| Formula | Space group | Method | Result |
|---|---|---|---|
| Ge1 Ni1 Zr1 | Pnma | r2SCAN | mean phonon frequency (Zr) 175 cm-1; mean phonon frequency (Ni) 175 cm-1; mean phonon frequency (Ge) 201 cm-1 |
| Cu1 Mn1 P2 S6 | C2 | r²SCAN+rVV10 | mean phonon frequency (Cu) 92 cm-1; mean phonon frequency (Mn) 148 cm-1; mean phonon frequency (P) 405 cm-1; mean phonon frequency (S) 245 cm-1 |
| CuCr2S4 | Fd-3m | r2SCAN | mean phonon frequency (Cu) 151 cm-1; mean phonon frequency (Cr) 213 cm-1; mean phonon frequency (S) 270 cm-1 |
| AgMnSnSe4 | Imma | r2SCAN | mean phonon frequency (Ag) 85 cm-1; mean phonon frequency (Mn) 167 cm-1; mean phonon frequency (Sn) 118 cm-1; mean phonon frequency (Se) 135 cm-1 |
| Sc2Hf3N4 | P-3m1 | r2SCAN | mean phonon frequency (Sc) 283 cm-1; mean phonon frequency (Hf) 143 cm-1; mean phonon frequency (N) 491 cm-1 |
| As2 Sr2 Zn1 | Ibam | r²SCAN+rVV10 | mean phonon frequency (Sr) 109 cm-1; mean phonon frequency (Zn) 145 cm-1; mean phonon frequency (As) 136 cm-1 |
| O4 P1 Zr1 | Cm | r2SCAN | mean phonon frequency (Zr) 229 cm-1; mean phonon frequency (P) 570 cm-1; mean phonon frequency (O) 484 cm-1 |
| I1 O1 Tm1 | P4/nmm | r²SCAN+rVV10 | mean phonon frequency (Tm) 132 cm-1; mean phonon frequency (O) 460 cm-1; mean phonon frequency (I) 83 cm-1 |